DFT (PBEsol) gives the (110) ErPd2Sn surface [Fm-3m] (9.4 Å film) an electronic density of states near the Fermi level (within about 0.2 eV) of 2.256 states/eV per atom, a degree of spin polarisation around EF of -78.01 % and a largest local magnetic moment (spin contribution) of 2.570 Bohr magnetons.

r2SCAN meta-GGA predicts that Cr8Rh [I4/mmm] has an electronic density of states near the Fermi level (within about 0.2 eV) of 0.910 states/eV per atom.

DFT (PBEsol) predicts that a (11-20)-oriented film of Sc2SnN (about 10 Å thick (on the ordered crystal's own axes)) has an electronic density of states near the Fermi level (within about 0.2 eV) of 0.494 states/eV per atom.

r2SCAN meta-GGA predicts that the (101) Sc3Ir2Zn surface [P4/mmm] (9.1 Å film) (remark: doubtful) has an electronic density of states near the Fermi level (within about 0.2 eV) of 0.679 states/eV per atom.

WC gives CoNi4Cu5 [C2/m] an electronic density of states near the Fermi level (within about 0.2 eV) of 1.020 states/eV per atom, a degree of spin polarisation around EF of -63.74 % and a largest local magnetic moment (spin contribution) of 1.703 Bohr magnetons.

HSE06 hybrid DFT predicts that the (100) La3IrPt surface [C2/m] (14.2 Å film) has an electronic density of states near the Fermi level (within about 0.2 eV) of 0.545 states/eV per atom.

HSE06 hybrid DFT gives the (11-20) SrPtGa surface [P-6m2] (10.8 Å film) (remark: doubtful) an electronic density of states near the Fermi level (within about 0.2 eV) of 0.352 states/eV per atom.

r2SCAN meta-GGA gives a (110)-oriented film of CaMgAuIn (about 12 Å thick (on the ordered crystal's own axes)) an electronic density of states near the Fermi level (within about 0.2 eV) of 0.523 states/eV per atom.

r²SCAN+SOC gives the (110) surface of Sc2RuBi [P4/mmm] (9.2 Å film) (remark: doubtful) an electronic density of states near the Fermi level (within about 0.2 eV) of 0.710 states/eV per atom.

r2SCAN meta-GGA gives the (101) Mg3Au2In surface [P4/mmm] (6.3 Å film) an electronic density of states near the Fermi level (within about 0.2 eV) of 0.431 states/eV per atom.

TM gives the (100) SrMg2In6 surface [Immm] (8.9 Å film) an electronic density of states near the Fermi level (within about 0.2 eV) of 0.460 states/eV per atom.

r²SCAN+D3(BJ)+SOC gives the (100) HfTi4C5 surface [I4/m] (10.3 Å film) an electronic density of states near the Fermi level (within about 0.2 eV) of 0.158 states/eV per atom.